{"compound": "KNa4Cl5", "space_group": "Immm, #71", "method": "DFT-PBEsol", "formation enthalpy [eV atom⁻¹]": -1.86}
{"compound": "CoNi4Cu3", "space_group": "Cmmm", "method": "PET-OMat-S (machine-learned potential)", "formation enthalpy [eV atom⁻¹]": 0.06}
{"compound": "In2Ga2Te3S3", "space_group": "Cm", "method": "r2SCAN+D3(BJ)", "formation enthalpy [eV atom⁻¹]": -0.55}
{"compound": "Li2MoS4", "space_group": "I-42m, #121", "method": "rev-vdW-DF2", "formation enthalpy [eV atom⁻¹]": -0.91}
{"compound": "Hf4Pt3Ag", "space_group": "Pm, #6", "method": "DFT-HSE06", "formation enthalpy [eV atom⁻¹]": -0.93}
{"compound": "Ba4Se3", "space_group": "R-3m, #166", "method": "DFT-HSE06", "formation enthalpy [eV atom⁻¹]": -1.93}
{"compound": "LaAgSbF", "space_group": "P4/nmm", "method": "DFT-r2SCAN", "formation enthalpy [eV atom⁻¹]": -2.00}
{"compound": "LaAg5", "space_group": "F-43m, #216", "method": "PET-OMAD-S (machine-learned potential)", "formation enthalpy [eV atom⁻¹]": -0.17}
{"compound": "GaAl3PSb3", "space_group": "R3m, #160", "method": "DFT-PBEsol", "formation enthalpy [eV atom⁻¹]": -0.13}
{"compound": "PtCu3Al4", "space_group": "P4/mmm, #123", "method": "DFT-r2SCAN", "formation enthalpy [eV atom⁻¹]": -0.41}
{"compound": "Y3TaSe7", "space_group": "Cmcm", "method": "DFT-r2SCAN", "formation enthalpy [eV atom⁻¹]": -1.63}
{"compound": "Si3CSe8", "space_group": "C2, #5", "method": "r2SCAN+D3(BJ)", "formation enthalpy [eV atom⁻¹]": -0.09}
{"compound": "La2Ni3MnSi4", "space_group": "P-4m2", "method": "MS-B86bl", "remark": "doubtful: it includes the strain energy of another functional's geometry", "formation enthalpy [eV atom⁻¹]": -0.69}
{"compound": "VCu3", "space_group": "Pmmn", "method": "DFT-HSE06", "formation enthalpy [eV atom⁻¹]": 0.27}
{"compound": "PtNb2S6", "space_group": "P1, #1", "method": "rev-vdW-DF2", "formation enthalpy [eV atom⁻¹]": -0.89}
{"compound": "Pt6NiBi", "space_group": "P4/mmm, #123", "method": "PET-OMat-S (machine-learned potential)", "formation enthalpy [eV atom⁻¹]": -0.02}